Simulation summary

Within r2SCAN+rVV10, Re substituting for Pt in L12 PtNi3 (space group Pm-3m) (1 in 8) is found to have a ΔE$_{sub}$ of 1.3 eV.

Within r2SCAN, a slab model of the (001) surface of NbTa$_{4}$C$_{5}$ (~9 Å thick, outermost Ta replaced by Ti) is found to have a density of states within about 0.2 eV of the Fermi energy of 0.190 states/eV per atom.

PtCoMn4 (space group P21/m) was studied in PET-OMat-S (machine-learned potential), where its mean atomic volume equals 13 Å^3/atom.

Within HSE06, trigonal HgGeSe (space group P3m1) is found to have a density of states within about 0.4 eV of the Fermi energy of 0.158 states/eV per atom.

Sb at the Pb position (Sb$_{Pb}$) in laurionite-type HPbOI (doped with 12.5% antimony) was studied in RS-DDH (remark: doubtful), where its theoretical width of the largest electronic gap close to E$_{F}$ equals 1.893 eV.

orthorhombic CuSr$_{2}$O$_{3}$ (space group Immm) was studied in r2SCAN, where its density of states within about 0.4 eV of the Fermi energy equals 0.126 states/eV per atom.

Pb at the Si position (Pb$_{Si}$) in tetragonal Ni$_{2}$NpSi$_{2}$ (space group I4/mmm) (substituted fraction x = 1/16) was studied in r2SCAN, where its density of states within about 0.4 eV of the Fermi energy equals 0.821 states/eV per atom, its degree of spin polarisation around E$_{F}$ equals -7.25 %, its net magnetic moment of the simulation cell (spin only) equals 1.884 μ_B and its largest local spin magnetic moment μ$_{spin}$ equals 3.713 μ_B.

Within PET-OMat-S+D3(BJ) (machine-learned potential), Hf at the Y position (Hf$_{Y}$) (site 2 of 2) in hexagonal YHBrI (space group P$\bar{6}$m2) (substituted fraction x = 1/8) is found to have a ΔE$_{sub}$ of 2.1 eV.

Within PET-OMAD-S (machine-learned potential), tetragonal LaCaSe$_{2}$ (space group I4$_{1}$/amd) is found to have a compression modulus of 57 GPa.

Within r2SCAN+rVV10, a (010) slab of orthorhombic MoTa$_{2}$Zr$_{2}$C$_{5}$ (space group Imm2) (6.8 Å thick film) is found to have a density of states within about 0.2 eV of the Fermi energy of 0.312 states/eV per atom.

tetragonal Fe$_{3}$YBa$_{2}$O$_{8}$ (space group P4/mmm) was studied in r2SCAN (remark: not the ground state), where its density of states within about 0.4 eV of the Fermi energy equals 0.181 states/eV per atom, its degree of spin polarisation around E$_{F}$ equals -57.99 % and its largest local spin magnetic moment μ$_{spin}$ equals 3.843 μ_B. When it is measured, the ordered moment is 3.8 μB (for Fe, 10 K, neutron diffraction).

monoclinic In$_{3}$BiS$_{6}$ (space group P2$_{1}$/m) was studied in PET-OMAD-S (machine-learned potential), where its VRH shear modulus G equals 18.83 GPa, its polycrystalline Young's modulus (Hill) equals 46.94 GPa, its ν (Hill average) equals 0.246, its polycrystalline longitudinal sound velocity equals 3.218 km/s, its transverse elastic wave velocity in the polycrystal equals 1.867 km/s and its Debye temperature (elastic) equals 217.2 K.

Within HSE06, a (010) slab of monoclinic HgAg$_{2}$GeSe$_{3}$Te (space group Cm) (8.4 Å thick film) is found to have a theoretical E$_{g}$ of 2.0 eV.

Within HSE06, BaIn6Ga2 (space group P4/mmm) is found to have an E$_{f}$ of -0.2 eV/atom.

The neutral N interstitial (N$_{i}$) in trigonal CuAgRhY$_{3}$Mg$_{3}$ (space group P3) (periodic cell with 27 atoms) was studied in PBEsol, where its density of states within about 0.4 eV of the Fermi energy equals 0.682 states/eV per atom.

A neutral O vacancy (V$_{O}$) (4-fold site) in monoclinic ZrLaBa$_{2}$O$_{6}$ (space group C2/m) (periodic cell with 30 atoms) was studied in r2SCAN, where its density of states within about 0.4 eV of the Fermi energy equals 0.755 states/eV per atom.